According to a calculation of effective masses (r2SCAN on HSE06+D3's structure, without spin-orbit coupling), BrIPd (Pmn21, no. 31) has a greater of the two carriers' density-of-states masses in r2SCAN of 7.26 mₑ.